Calculated properties

compound	space group	system	method	remark	result
Ti₂SiGe	P2/m, monoclinic	Sb-for-Ge substitution (SbGe), at a (001) biaxial strain of +1.5% (ordered structure's axes), site fraction 1/6	DFT-r2SCAN	-	density of states within about 0.4 eV of the Fermi level 0.574 states/eV per atom
W3ReS6Se2	Cm	-	DFT (LDA)	doubtful	density of states within about 0.4 eV of the Fermi level 0.291 states/eV per atom
MoReS4	C2/m	-	DFT (LDA)	-	density of states within about 0.4 eV of the Fermi level 0.409 states/eV per atom
PtSSe	P3m1, trigonal	Cr-for-Pt substitution (CrPt), on 1 of 9 sublattice sites	rev-vdW-DF2	-	density of states within about 0.4 eV of the Fermi level 0.199 states/eV per atom; spin polarisation near the Fermi level 14.17 %; net spin moment of the cell 2.754 μB; largest spin moment on one atom 2.665 μB
YNaAsBr	P4/mmm, tetragonal	-	DFT-PBE	-	density of states within about 0.4 eV of the Fermi level 0.031 states/eV per atom
ZrTiN₂ (zirconium titanium nitride)	P2/m, monoclinic	Hf-for-Zr substitution (HfZr) (site 3 of 3), Hf doping level: 12.5%	RPBE	-	density of states within about 0.4 eV of the Fermi level 0.369 states/eV per atom
nickel monoaluminide	R3̄m, rhombohedral	Cu-for-Ni substitution (CuNi), +1.6% biaxial strain in the (0001) plane (cubic {111}), 1 in 16 substituted	r²SCAN+rVV10	-	density of states within about 0.4 eV of the Fermi level 0.436 states/eV per atom
intermetallic CoCu₂Al	R3̄m, rhombohedral	-	DFT-r2SCAN	-	density of states within about 0.4 eV of the Fermi level 0.468 states/eV per atom; spin polarisation near the Fermi level -35.44 %; largest spin moment on one atom 1.973 μB
dinickel boride	I4/mcm, tetragonal	-	r²SCAN+rVV10	-	density of states within about 0.4 eV of the Fermi level 0.621 states/eV per atom
Hf₃Nb₂C₅ (hafnium niobium carbide)	C2/m, monoclinic	-	rev-vdW-DF2	-	density of states within about 0.4 eV of the Fermi level 0.279 states/eV per atom
ruthenium(III) bromide	P6₃/mcm, hexagonal	ε_biaxial = +1.2%, strain plane (0001)	rev-vdW-DF2	doubtful	density of states within about 0.4 eV of the Fermi level 0.601 states/eV per atom
LaCu₂Si₂ (lanthanum copper silicide)	I4/mmm, tetragonal	Pd-for-Cu substitution (PdCu), Pd doping level: 25%	DFT-PBEsol	doubtful: the k-mesh, or the interpolation on it, may be too coarse	density of states within about 0.4 eV of the Fermi level 0.349 states/eV per atom
TaSnS4	P2/m	neutral Ta-on-Sn antisite, 24-atom cell	PBE+D3(BJ)	-	density of states within about 0.4 eV of the Fermi level 0.305 states/eV per atom
V2AlC MAX phase	P63/mmc	neutral V vacancy, 32-atom cell	DFT-PBEsol	-	density of states within about 0.4 eV of the Fermi level 0.549 states/eV per atom
HfZr₂TiN₄ (hafnium zirconium titanium nitride)	P4/mmm, tetragonal	W-for-Zr substitution (WZr), W doping level: 25%	RPBE	-	density of states within about 0.4 eV of the Fermi level 0.369 states/eV per atom
TaSi4C5	Imm2	-	r²SCAN+SOC	-	density of states within about 0.4 eV of the Fermi level 0.189 states/eV per atom
intermetallic TiMoAl₁₀	R3̄, rhombohedral	Ge-for-Al substitution (GeAl) (next to 9 Al and 3 Ti), on 1 of 40 sublattice sites	DFT-PBE	-	density of states within about 0.4 eV of the Fermi level 0.385 states/eV per atom
B₃N₂P	P3m1, trigonal	-	DFT-PBE	-	density of states within about 0.4 eV of the Fermi level 0.038 states/eV per atom
NbSrKPO₆	F4̄3m, cubic	neutral interstitial H atom (Hᵢ), 40-site supercell	DFT-r2SCAN	-	density of states within about 0.4 eV of the Fermi level 0.328 states/eV per atom
LaRuSi (lanthanum ruthenium silicide)	P4/nmm, tetragonal	Sb-for-Si substitution (SbSi), on 1 of 8 sublattice sites	DFT-PBEsol	-	density of states within about 0.4 eV of the Fermi level 0.671 states/eV per atom
InAg₃O₂ (indium silver oxide)	R3̄m, rhombohedral	-	DFT-r2SCAN	-	density of states within about 0.4 eV of the Fermi level 0.084 states/eV per atom
intermetallic ZnAg₃	P6₃/mmc, hexagonal	neutral interstitial O atom (Oᵢ), 24-site supercell	DFT-r2SCAN	doubtful	density of states within about 0.4 eV of the Fermi level 0.234 states/eV per atom
intermetallic AuCuSnBi	P3m1, trigonal	Ga-for-Sn substitution (GaSn), on 1 of 9 sublattice sites	DFT-PBE	-	density of states within about 0.4 eV of the Fermi level 0.387 states/eV per atom
HfTi3N4	Cmmm	O substituting for N (next to 1 Hf and 5 Ti), 25% O	MS2	-	density of states within about 0.4 eV of the Fermi level 0.367 states/eV per atom